Simulation summary

We ran r²SCAN+rVV10 on the reaction O-H* + SiMe3(NMe2) → O-SiMe3* + HNMe2 (first ligand exchange) on Si0.5Ge0.5(100), with OH on each dimer's Si and H on its Ge, on alternate sides of the row (1.22 nm² cell) (remark: this method missed its lab check on barriers; one random arrangement of the alloy) and found that its activation energy from the adsorbed state is 0.46 eV, its transition-state energy relative to the separated reactants is -0.38 eV and its reverse barrier from the adsorbed products is 0.96 eV.

We ran RPBE//r²SCAN+rVV10 on the etch step (*O)SiF3 + COF2(g) → *OCOF + SiF4(g) (COF2 breaking the last Si-O back bond; once the site has reacted with 2 HF) on SiO2(101) (α-cristobalite, 4.9 F/nm²) (1.63 nm² cell) (remark: r2SCAN+rVV10 missed its lab check on barriers) and found that its activation energy from the adsorbed state is 2.80 eV, its transition-state energy relative to the separated reactants is 2.81 eV and its reverse barrier from the adsorbed products is 2.80 eV.

We ran ωB97M-V//r²SCAN+rVV10 on the reaction hexyne → C6H10* (in which the surface's Si-N bond parts; hexyne = 3-hexyne) on a-Si3N4 with an areal density of 4.3 per nm² for NH2 and 4.3 per nm² for NH (1.16 nm² cell) (remark: r2SCAN+rVV10 missed its lab check on barriers; its edge-sharing tetrahedra may be unusually reactive; one patch of a glass that a learned potential made; the adsorbed and transition states count from slightly different forms of the surface; the reference surface relaxed to a lower form; the slab has a lower form; the surface rearranged as it relaxed) and found that its activation barrier from the adsorbed state is 2.19 eV.

When the reaction AlCl3(g) → AlCl2* + Cl* (dissociative adsorption) at two bonded surface atoms (bare Si and bare Si) on Si(110) with H termination away from the reaction site (1.25 nm² cell) is calculated with rev-vdW-DF2//r²SCAN+rVV10 (remark: r2SCAN+rVV10 missed its lab check on barriers; a higher saddle may lie on the way; the saddle covers only a later part of the step), the activation energy from the start of the reaction path is 0.02 eV, the transition-state energy relative to the separated reactants is -1.94 eV and the Ea,rev is 0.02 eV.

When the reaction O-H* + Mo(NtBu)2(NMe2)2 → O-Mo(NtBu)2(NMe2)* + HNMe2 (first ligand exchange) on hydroxylated α-Al2O3(0001), with 15.3 bridging OH per nm² (1.37 nm² cell) is calculated with ωB97M-V//r²SCAN+rVV10 (remark: r2SCAN+rVV10 missed its lab check on barriers), the activation energy from the adsorbed state is 0.92 eV and the transition-state energy relative to the separated reactants is -0.19 eV.